{"compound": "Hf2ZrAl", "space_group": "P4/mmm", "system": "(100) surface, ending in HfZr over HfAl", "method": "DFT (r2SCAN)", "vacuum work function [eV]": 4.13}
{"compound": "trigonal TaNbC", "space_group": "P3m1", "system": "(01-11) face, terminated by Nb over C", "method": "DFT (r2SCAN)", "vacuum work function [eV]": 4.39}
{"compound": "ErCoSi", "space_group": "Pnma", "system": "(101) surface, ending in Er over ErSi", "method": "DFT (r2SCAN)", "vacuum work function [eV]": 2.96}
{"compound": "orthorhombic TiCoNiIr", "space_group": "Pmmm", "system": "(0 0 1) face, terminated by TiIr over CoNi", "method": "DFT (r2SCAN)", "vacuum work function [eV]": 5.05}
{"compound": "orthorhombic TiNi2Cu", "space_group": "Pmmn", "system": "(0 0 1) face, terminated by 2 Ni over Cu", "method": "DFT (r2SCAN)", "vacuum work function [eV]": 4.74}
{"compound": "tetragonal HfTi4N4", "space_group": "I4/m", "system": "(0 0 1) face, terminated by HfTi4N4 over HfTi4N4", "method": "DFT (r2SCAN)", "vacuum work function [eV]": 2.80}
{"compound": "rhombohedral Gd5Fe2B6", "space_group": "R-3m", "system": "(10-11) face, terminated by Gd over 2 B and Gd", "method": "DFT (r2SCAN)", "vacuum work function [eV]": 2.35}
{"compound": "Hf4TaC5", "space_group": "R-3m", "system": "(0001) surface, ending in Hf over C, Hf, C, Hf, C and Hf", "method": "DFT (r2SCAN)", "vacuum work function [eV]": 4.83}
{"compound": "tetragonal LaMnCoGe2", "space_group": "I-4m2", "system": "(1 0 3) face, terminated by half a plane of Mn over Co", "method": "DFT (r2SCAN)", "vacuum work function [eV]": 3.51}
{"compound": "tetragonal NiPt8", "space_group": "I4/mmm", "system": "(3 0 1) face, terminated by NiPt8 over NiPt8", "method": "DFT (r2SCAN)", "vacuum work function [eV]": 5.54}
{"compound": "tetragonal Hf2NbSb", "space_group": "P4/mmm", "system": "(1 0 1) face, terminated by Hf over Sb", "method": "DFT (r2SCAN)", "vacuum work function [eV]": 3.30}
{"compound": "orthorhombic Co6Al5Si", "space_group": "Cmmm", "system": "(0 0 1) face, terminated by 3 Al over 3 Co", "method": "DFT (r2SCAN)", "vacuum work function [eV]": 3.91}